Calculated properties

We ran PET-OMat-S (machine-learned potential) on SnGe in P63mc (-1.6% uniaxial strain along [11-20]) (remark: without LO-TO splitting) and found that its highest zone-center phonon is 222 cm⁻¹.